* Zn2Sn3O8 [C2/m]: DFT-PBEsol low-frequency dielectric constant 12.6
* hexagonal Y2CN2O2 [P63/mmc], +0.75% uniaxial strain along [0001]: DFT-PBEsol low-frequency dielectric constant 11.6
* orthorhombic MgCdZn4Se2Te4 [C222], +1.2% shear strain between [100] and [010]: DFT-r2SCAN low-frequency dielectric constant 10.0
* trigonal RbPtO6Cl [P312], -1% uniaxial strain along [0001]: DFT-PBEsol low-frequency dielectric constant 9.1
* monoclinic Ba2LaAsO6 [C2/m]: DFT-r2SCAN low-frequency dielectric constant 23.3
* orthorhombic Li2PbS3 [Imm2]: DFT-PBEsol (remark: doubtful) low-frequency dielectric constant 10.4
* CdZnSSe [P-4m2]: DFT-r2SCAN low-frequency dielectric constant 9.5
* monoclinic AcLu3O4Se2 [Cm]: DFT-PBEsol low-frequency dielectric constant 15.4
* cubic IrPTe [P213]: DFT-PBEsol low-frequency dielectric constant 23.9
* cubic Rb2CaMgF6 [Fm-3m]: DFT-r2SCAN low-frequency dielectric constant 6.9
* trigonal ZnS [P3m1], +3.6% shear strain between [0001] and [1-100]: DFT-r2SCAN low-frequency dielectric constant 8.5; vs expt.: unstrained ZnS (phase not stated): static permittivity = 8
* orthorhombic SrCa3S4 [Cmmm]: DFT-PBEsol low-frequency dielectric constant 11.9
* monoclinic CaGa2Se2Te2 [C2]: DFT-PBEsol low-frequency dielectric constant 13.1
* rhombohedral GaAl4N5 [R3m]: DFT-PBEsol low-frequency dielectric constant 8.8
* orthorhombic SrPb3Se4 [Cmmm], on the lattice of SrPb3S4: DFT-r2SCAN (remark: doubtful) low-frequency dielectric constant 45.1
* monoclinic Y2O3 [C2/m], +3.38% shear strain between [100] and [010]: DFT-PBEsol low-frequency dielectric constant 21.9; vs expt.: unstrained Y2O3 (Ia-3): static permittivity = 15 (approximate value)
* TiO2-II, +2.4% uniaxial strain along [010], other dimensions held: DFT-r2SCAN low-frequency dielectric constant 72.8; vs expt.: unstrained TiO2 (rutile, P42/mnm): static permittivity = 173 (single crystal, along the principal crystal axis)
* Sr2CaSbBr2Cl [P4/mmm]: r²SCAN+D4 low-frequency dielectric constant 12.9
* tetragonal Li2AlBSe4 [I-4]: DFT-r2SCAN low-frequency dielectric constant 7.5
* chalcopyrite CuGaTe2: PBEsol+U (remark: doubtful) low-frequency dielectric constant 13.8
* rhombohedral FrRb2Ag3Bi2 [R-3m]: DFT-PBEsol (remark: doubtful) low-frequency dielectric constant 14.9
* orthorhombic HfZr3O8 [C222]: DFT-PBEsol low-frequency dielectric constant 15.2
* CsRbLa2O4 [P-6m2], +1.5% biaxial strain in the (0001) plane: r²SCAN+D3(BJ) low-frequency dielectric constant 20.0
* trigonal CoAg3C6N6 [P-31m]: DFT-PBEsol low-frequency dielectric constant 4.2